Computed values

Formula	Space group	System	Functional	Remark	Result
cobalt disilicide (CoSi2)	Fm-3m, #225	fluorite lattice, pulled along [110], free to deform laterally and in shear	r²SCAN	-	frequency of the softest non-translational phonon mode in a small supercell under 10% tensile strain (negative values denote imaginary modes) 1.63 THz; frequency of the softest non-translational phonon mode in a small supercell under 12.5% tensile strain (negative values denote imaginary modes) 1.14 THz
β-trisilicon tetranitride	-	Si_i center, charge +3, spin 1/2, about Cs symmetry, nucleus: N with 4 Si at 1.77 to 1.93 Å, 1.93 Å from the atom with the most spin, mean of 2 alike	HSE06	-	¹⁴N principal hyperfine coupling constant (smallest in magnitude) 1.92 MHz; principal component of A(¹⁴N) with the second-largest magnitude 2.02 MHz; largest-magnitude principal value of the ¹⁴N hyperfine tensor 6.01 MHz; core spin-polarisation contribution to the ¹⁴N Fermi contact term -1.09 MHz
Zn–O scission by H2PO4⁻(aq) in a cluster model of In, Ga, Zn or Sn oxide such as IGZO or ITO (Zn(OH)(H2O)2–OZn(OH)(H2O)2)	-	1 M etchant, 3 more waters treated explicitly, bond from the metal to the incoming group forms first	ωB97M-V/SMD//B3LYP-D4	this method missed its lab check; no saddle was found, so a constrained structure stands in for it; includes the metal's uptake of water; the metal may hold too few waters; forms with a further bridge, which can be much lower, were left out	Gibbs energy of the Zn–O bond-forming transition state (TS2) at 25 °C measured from the reactants at infinite separation -19.7 kJ mol⁻¹
the reaction CH3C* → CH3* + C* on Si-terminated NbSi2(10-12)	-	-	harmonic transition-state theory on r2SCAN+rVV10//rev-vdW-DF2	the same calculation in rev-vdW-DF2 missed its lab check on barriers; the surface itself rearranges	log₁₀ of the forward rate constant kf (s⁻¹) at 200 °C -10.3; log₁₀ of the forward rate constant kf (s⁻¹) at 300 °C -6.2; log₁₀ of the forward rate constant kf (s⁻¹) at 400 °C -3.2; base-10 logarithm of the per-site reverse rate constant in s⁻¹ at 300 °C and unit coverages -4.0
first intermediate in the aqueous cleavage of the Si-O bond of Si(OH)2F-OSiH3 (a cluster model of SiO2) by water (helped by F⁻)	-	3 further explicit waters, etchant at 1 mol/L, associative path; at this point: adduct	B3LYP-D4/C-PCM	-	Si–O distance to the leaving group 1.663 angstrom
gas-phase reaction SiCl3N(C(CH3)(NCH(CH3)2))(CH(CH3)2) → CH3CH(CH3)NC(CH3)NC(CH3)CH3 + SiHCl3	-	-	r2SCAN+rVV10//PBE0-D3(BJ)	not checked against measurements	reaction enthalpy at 298 K 165.2 kJ mol⁻¹
amorphous In-Zn oxide (In:Zn = 1:3)	-	O atom (of a hydroxyl; neighbours Zn at 1.97 Å (which has 5 O), In at 2.10 Å (6 O); H at 1.011 Å; 1.01 Å from the defect) at interstitial H (charge +1; as a hydroxyl; nearest metals Zn at 2.3 Å, In at 2.5 Å, Zn at 2.7 Å, Zn at 2.7 Å and Zn at 2.8 Å)	LAK ΔSCF on r2SCAN geometries	a learned potential made the glass; includes a lasting rearrangement of the glass; without the cell's charged background, about 0.2 eV higher per unit of positive charge	O 1s core-level shift (CLS) from the mean O binding energy in the pristine film 0.91 eV
O-deficient, Sc-doped monoclinic Hf0.5Zr0.5O2 (P21/c), 6.25% of cation sites holding Sc and 1.56% of O sites empty for charge neutrality	-	lattice-matched to the polar phase's (001) plane under 0% biaxial strain, own minimum-energy orientation, cation disorder from a single Hf15Zr15Sc2O63 SQS	PBEsol	not checked against measurements	shortest axis of the pseudocubic unit cell 5.034 angstrom; pseudocubic lattice parameter bpc, with apc ≤ bpc ≤ cpc 5.233 angstrom; pseudocubic long-axis length 5.278 angstrom
low-density amorphous InGaZnO4 (4.75 g/cm³)	-	Zn atom (bonded to 4 O; 2.69 Å from the defect) at an O vacancy holding one H (charge -1; as H on metal; the missing O was bonded to 2 In and 1 Ga; nearest metals Ga at 1.8 Å, In at 2.2 Å, Zn at 2.7 Å, Ga at 3.0 Å and In at 3.2 Å)	LAK on r2SCAN geometries	such values missed their lab check; a learned potential made the glass; it may ionize in a larger cell; metals trap two of the electrons, and in HSE06 such forms are almost never as stable as charge +1	zinc-67 quadrupolar coupling C_Q -18.1 MHz
wurtzite ZnO	P63mc	Co on Zn's site, in its lowest form at each charge	HSE06	not checked against measurements	lowest principal elastic dipole moment at charge 0 (positive sign: defect expands the lattice) 0.1 eV; second-largest principal component of the elastic dipole tensor for charge state 0 (positive if the defect expands the lattice) 0.2 eV; largest eigenvalue of the defect force-dipole tensor at charge 0 (positive when the defect expands the lattice) 0.2 eV
Re segregated at the Σ9 (221)[1-10] symmetric tilt grain boundary in bcc Mo	-	Mo substitutional site, 1.8 Å off the boundary plane, 1 solute/0.89 nm²	r²SCAN	this method missed its lab check	impurity segregation energy with respect to the substitutional position in bulk Mo (negative = attractive) -0.26 eV
single nitrogen vacancy near the interface of fully strained Al0.25Ga0.75N on (0001)-oriented GaN	-	in GaN, 6.2 Å from interface 2 (GaN (000-1), N face, against Al0.25Ga0.75N), 4 Ga neighbours	HSE06	one site in one model; this method missed its lab check	optical (vertical) defect level for charge 0 → -1, referenced to the valence band edge of GaN 3.82 eV; reorganisation energy released in charge state -1 after vertical charge transition from 0 0.65 eV; optical (vertical) defect level for charge -1 → 0, referenced to the valence band edge of GaN 2.40 eV; reorganisation energy released in charge state 0 after vertical charge transition from -1 0.77 eV; total mass-weighted displacement, 0/-1 3.0 amu^½ Å
gas-phase reaction MoCl6 + H2O → MoCl5(OH) + HCl	-	-	PBE0-D3(BJ)	not checked against measurements; the barrier from the reactants' complex may be much higher	one-step enthalpic barrier at 298 K, measured from the isolated reactants 69.4 kJ mol⁻¹; ΔS^‡ of the elementary step at 298 K and 1 bar, vs. separated reactants -131 J/(mol K)
gas-phase dissociative electron attachment e⁻ + InMe2Ph → InMe2 + Ph⁻	-	-	r2SCAN-D4//ωB97X-D3(BJ)	not checked against measurements	Eth (thermochemical, 0 K) 2.01 eV
single Ru atom on unsupported pristine single-layer graphene at 6% equibiaxial tensile strain	-	transition state for permeation through the layer	r2SCAN+rVV10	-	d⊥ from the sheet mid-plane 0.00 angstrom; electrons lost by Ru according to Bader charge analysis 0.76 e; site-projected moment of Ru (Hirshfeld scheme) 0.98 μ_B; total magnetization 2 μ_B; shortest Ru–C interatomic distance 1.96 angstrom; E_def(sheet) 9.22 eV
scandium trialuminide (Al3Sc)	Pm-3m, #221	free-standing wire, 0.95 nm across and running along [110],, Al18Sc6 per period, 24 atoms in total	PBEsol on rescaled r2SCAN geometries	this method missed its lab check on elements' work functions	WF 3.86 eV
the gas-phase dissociative electron attachment e⁻ + pyrazine → C4H3N2 (SMILES [c]1cnccn1) + H⁻	-	-	ωB97M-V//ωB97X-D3(BJ)	not checked against measurements	Eth (thermochemical, 0 K) 3.86 eV
gas-phase dissociative electron attachment e⁻ + MgMe(OH) → MgMe + OH⁻	-	-	B2GP-PLYP-D3(BJ)//ωB97X-D3(BJ)	not checked against measurements	Eth (thermochemical, 0 K) 2.98 eV
gas-phase reaction TeMe(hmds) → TeMe + hmds	-	hmds: bis(trimethylsilyl)amido	a collision-limit estimate on PBE0-D3(BJ)	not checked against measurements; spin-orbit coupling is treated only roughly	log10 of an upper bound on the high-pressure rate constant in s⁻¹ at 200 °C -5.8; log10 of an upper bound on the high-pressure rate constant in s⁻¹ at 300 °C -1.3; log10 of an upper bound on the high-pressure rate constant in s⁻¹ at 400 °C 1.8
cation-deficient wurtzite Al0.75Sc0.25N with 2.08% of cation sites vacant to compensate Hf on 6.25% of cation sites	-	(0001) film, equibiaxial strain 0%, one SQS realization (Al32Sc12Hf3N48), single polarization domain	PBEsol	not checked against measurements	piezoelectric coefficient e33 2.93 C/m2; piezoelectric coefficient e31 -0.71 C/m2; piezoelectric coefficient e15 -0.22 C/m2; e31,eff of a substrate-clamped thin film -2.64 C/m2
an O vacancy holding two H in amorphous In-Ga-Zn oxide (In:Ga:Zn = 1:1:2)	-	-	r²SCAN	a learned potential made the glass; not checked against measurements	standard deviation over sites of the reaction energy per H for filling the vacancy from H2 gas, charge state 0 empty and 0 filled, Fermi level at the CBM 0.16 eV; standard deviation over sites of the reaction energy per H for filling the vacancy from H2 gas, charge state +2 empty and 0 filled, Fermi level at the CBM 0.24 eV
cubic diamond (carbon)	-	Ge_C center, optimal growth conditions for doping, Ge at 0 eV and C at 0.12 eV on a chemical-potential scale where the pure elements are 0	r2SCAN with HSE06 band edges	not converged with the cell's size; the defect may not keep this charge in a larger cell; not checked against measurements	formation energy at the VBM for charge state +1 7.21 eV
OH-terminated amorphous SiO2 (4.1 OH nm⁻²)	-	tricarbonyl(cycloheptatriene)molybdenum adsorbed on a full inhibitor layer of butylphosphonic acid (bound by BuPO3H2 + OH* → PC4H10O3* + H2O; 3.4 per nm²), slab cell with a surface area of 1.45 nm²	transition-state theory on ωB97M-V//r2SCAN+rVV10	not checked against measurements; one patch of a glass that a learned potential made; the slab has a lower form; with estimated vibrations	activation energy for molecular desorption from the Arrhenius equation at 250 °C 0.60 eV; log10 k_des (k_des in s⁻¹) for desorption of the intact molecule at 150 °C 10.8; log10 k_des (k_des in s⁻¹) for desorption of the intact molecule at 250 °C 12.2; log10 k_des (k_des in s⁻¹) for desorption of the intact molecule at 350 °C 13.1
W→Al substitution (W in place of Al) at the Σ3 (111)[1-10] symmetric tilt GB in CsCl-structure NiAl	-	1 solute atom per 0.57 nm²	r²SCAN	not checked against measurements	min E_seg vs. substitutional solute in bulk NiAl (E_seg < 0: segregation favored) -0.71 eV